Within r2SCAN, Sr2Ir3Al9 [Cmcm] is found to have an elastic stiffness C44 of 64.3 GPa, an elastic stiffness C55 of 68.7 GPa and an elastic stiffness C66 of 73.0 GPa.
Mg5Rh6Sb [Immm, orthorhombic] was studied in r2SCAN, where its elastic stiffness C11 equals 258 GPa, its elastic stiffness C12 equals 91.1 GPa, its elastic stiffness C13 equals 73.5 GPa, its elastic stiffness C22 equals 227 GPa, its elastic stiffness C23 equals 95.0 GPa and its elastic stiffness C33 equals 252 GPa.
Within r2SCAN, SrMg3Cu2 [P6/mmm, hexagonal] is found to have an elastic stiffness C11 of 66.2 GPa, an elastic stiffness C12 of 29.9 GPa, an elastic stiffness C13 of 37.5 GPa, an elastic stiffness C33 of 72.4 GPa and an elastic stiffness C44 of 28.4 GPa.
montroydite (HgO) [Pnma, orthorhombic] was studied in r2SCAN+rVV10, where its elastic stiffness C44 equals 9.9 GPa, its elastic stiffness C55 equals 12.2 GPa and its elastic stiffness C66 equals 12.4 GPa.
Ca2NiB10 [Pbam, orthorhombic] was studied in r2SCAN, where its elastic stiffness C11 equals 317 GPa, its elastic stiffness C12 equals 131 GPa, its elastic stiffness C13 equals 41.3 GPa, its elastic stiffness C22 equals 334 GPa, its elastic stiffness C23 equals 37.0 GPa and its elastic stiffness C33 equals 424 GPa.
CaInAl [Pnma, orthorhombic] was studied in r2SCAN, where its elastic stiffness C11 equals 77.4 GPa, its elastic stiffness C12 equals 23.8 GPa, its elastic stiffness C13 equals 29.9 GPa, its elastic stiffness C22 equals 93.2 GPa, its elastic stiffness C23 equals 40.7 GPa and its elastic stiffness C33 equals 87.1 GPa.
Within r2SCAN+rVV10, CuTi2Te4 [Fd-3m, cubic] is found to have an elastic stiffness C11 of 96.6 GPa, an elastic stiffness C12 of 50.2 GPa and an elastic stiffness C44 of 25.9 GPa.
Within r2SCAN, Y2WMnSi2C [Cm, monoclinic] is found to have an elastic stiffness C44 of 108 GPa, an elastic stiffness C55 of 75.8 GPa, an elastic stiffness C66 of 81.1 GPa, an elastic stiffness C15 of 20.4 GPa, an elastic stiffness C25 of -5.9 GPa and an elastic stiffness C35 of -7.0 GPa.